Q: What does r²SCAN give for a sheet of VS2 (P-3m1) (2 layers)?
A: The average DOS within approximately ±0.2 eV of the Fermi level is 0.682 states/eV per atom.

Q: What does GGA-PBEsol give for monoclinic yttrium indium scandium nitride YInSc3N5 (Cm, no. 8)?
A: The formation enthalpy is -1.6 eV/atom.

Q: What does GGA-PBEsol give for triclinic Si6CN7 (P1, no. 1) (middle pair)?
A: The shortest C–C distance is 3.443 Å.

Q: What does GGA-PBE give for monoclinic indium gallium aluminum antimonide InGaAl2Sb4 (Cm, no. 8)?
A: The cell volume per atom is 32 Å³ per atom.

Q: What does GGA-PBE give for gallium on the mercury site (next to 4 Te) in trigonal Hg3STe2 (P3m1, no. 156) (1 in 12) (remark: doubtful: it includes the strain energy of another functional's geometry)?
A: The substitutional energy is -0.2 eV.

Q: What does GGA-PBE give for tetragonal strontium silver cobalt arsenide SrAgCoAs2 (P4/nmm, no. 129)?
A: The bulk modulus B0 is 79 GPa.

Q: What does DFT-LDA give for a (110) slab of cubic ZnTe (10.6 Å film)?
A: The mean nearest-neighbour distance is 2.554 Å, the slab thickness between the outermost nuclei is 8.830 Å and the shortest nearest-neighbor distance is 2.532 Å.

Task: estimate the TPSS result for tetragonal Cs2BrCl (P4/mmm, no. 123).
Answer: cell volume per atom 40 Å³ per atom

Task: estimate the GGA-PBEsol result for N substituting for Se in Zn2SeS (P-4m2) (under +2% of biaxial strain in the (001) plane, 1 in 8).
Answer: lattice constant a 3.966 Å, unit-cell parameter c 5.190 Å, ⟨d⟩ from the doped site to its 4 NNs 1.958 Å and relative change in volume per atom -3.319 %

Q: What does WC give for Si2N2O (Cmc21) (remark: doubtful: it includes the strain energy of another functional's geometry)?
A: The formation enthalpy is -1.7 eV/atom.
In experiments on it, the formation enthalpy is -887.5 kJ/mol, or -1.84 eV/atom (sinoite, 298.15 K).

Q: What does PET-OMat-S (machine-learned potential) give for a (11-20) slab of rhombohedral Zn5SSe4 (R3m, no. 160) (6.0 Å film)?
A: The γ_surf is 0.3 J/m2.

Task: estimate the HSE result for monoclinic calcium zinc fluoride CaZnF4 (C2/c, no. 15).
Answer: computed maximum gap around the Fermi energy 7.700 eV and computed energy gap between occupied and unoccupied states 7.700 eV

Q: What does GGA-PBE give for tetragonal Hf3TiCN3 (P4mm, no. 99)?
A: The average DOS within approximately ±0.2 eV of the Fermi level is 0.326 states/eV per atom, the arithmetic mean of the Voigt and Reuss shear moduli is 172.3 GPa, the VRH Young's modulus is 421.6 GPa, the C11 is 478.7 GPa, the C12 is 182.0 GPa and the C13 is 108.0 GPa.

Task: estimate the GGA-PBE result for a (001) slab of orthorhombic potassium sodium selenide KNaSe (Pnma, no. 62) (8.8 Å film).
Answer: mean nearest-neighbour distance 2.970 Å, slab thickness between the outermost nuclei 7.579 Å and shortest nearest-neighbor distance 2.822 Å

Q: What does SevenNet-l3i5 (machine-learned potential) give for orthorhombic Mg2BiSb3O12 (Cmm2, no. 35)?
A: The cell volume per atom is 12 Å³ per atom.

Q: What does r2SCAN+D3(BJ) give for a (11-20) slab of trigonal GaAlNP (P3m1, no. 156) (8.7 Å film) (remark: doubtful: it includes the strain energy of another functional's geometry)?
A: The γ_surf is 0.6 J/m2.

Q: What does HSE06@PBE give for silicon on the antimony site (3-fold site) in a sheet of Bi2Sb2SeTe2S3 (25% Si)?
A: The ionization potential is 5.2 eV.

Q: What does PET-OMat-S (machine-learned potential) give for the (110) surface of 3C-SiC (F-43m) (20.0 Å film, hydrogen-capped)?
A: The surface energy referenced to the bulk and molecular H2 is -0.184 J/m2.

Task: estimate the GGA-PBE result for silicon on the nitrogen site (next to 4 In and 2 Sc) in tetragonal scandium indium nitride Sc2InN3 (I4/mmm, no. 139) (1 in 15).
Answer: computed energy gap between occupied and unoccupied states 0.000 eV

Q: What does SevenNet-l3i5 (machine-learned potential) give for a neutral silicon vacancy (site 2 of 4) in triclinic TiSiC2 (P1, no. 1) (48-atom cell, from the pure elements)?
A: The ΔEf is 3.5 eV.

Task: estimate the SCAN result for a (11-20) slab of rhombohedral Al2PSb (R3m, no. 160) (8.2 Å film) (remark: doubtful: it includes the strain energy of another functional's geometry).
Answer: γ_surf 0.7 J/m2

Q: What does GGA-PBEsol give for GaAl2 (C2/m)?
A: The average DOS within approximately ±0.2 eV of the Fermi level is 0.388 states/eV per atom.

Task: estimate the optB88-vdW result for aluminum on the tin site in cubic Ir-Sn compound IrSn2 (Fm-3m, no. 225) (1 in 16) (remark: doubtful: it includes the strain energy of another functional's geometry).
Answer: substitutional energy -0.8 eV

Task: estimate the GGA-PBEsol result for a (0001) slab of ilmenite-type LiNbO3 (R-3, no. 148) (9.4 Å film).
Answer: EA 2.7 eV
When LiNbO3 (R3c) is measured, the electron affinity is 1.5 eV.